First-principles data

rev-vdW-DF2 predicts that the decomposition of surface-bound Ti(CH₃)Cl₂ to surface-bound TiCl₂ and CH₃ on aluminum-terminated Al₃Ti(110) has a Ti-C separation at the saddle point for the dissociating bond of 3.67 Å, a rigid-slab imaginary frequency at the first-order saddle point, given as a positive number of 31 1/cm, a net Bader charge of the adsorbate at the transition state of -1.27 e and a ZPE difference between transition state and initial state of -0.04 eV.
rev-vdW-DF2 gives the reaction Ti(C6H6)* → Ti* + C6H6* on Al-terminated γ-TiAl(110) a Ti-C separation at the saddle point for the dissociating bond of 4.12 Å, a rigid-slab imaginary frequency at the first-order saddle point, given as a positive number of 28 1/cm, a net Bader charge of the adsorbate at the transition state of 0.19 e and a ZPE difference between transition state and initial state of 0.00 eV.
rev-vdW-DF2 gives the surface reaction Ti(CH₃)(NH)Cl₃(ads) + H(ads) → Ti(NH)Cl₃(ads) + CH₄(ads) on N/Ti-terminated TiN(100) a Ti-C separation at the saddle point for the dissociating bond of 2.55 Å, a d(C–H) at the transition state for the incipient bond of 1.52 Å, a rigid-slab imaginary frequency at the first-order saddle point, given as a positive number of 1390 1/cm, a net Bader charge of the adsorbate at the transition state of -1.00 e and a ZPE difference between transition state and initial state of 0.05 eV.
rev-vdW-DF2 predicts that the reaction Ti(N(CH3)2)3(Cp)* → Ti(N(CH3)2)3* + (Cp)* on Si-terminated TiSi(210) (axes b < c < a) has a Ti-C separation at the saddle point for the dissociating bond of 2.48 Å, a rigid-slab imaginary frequency at the first-order saddle point, given as a positive number of 18 1/cm, a net Bader charge of the adsorbate at the transition state of -0.24 e and a ZPE difference between transition state and initial state of -0.01 eV.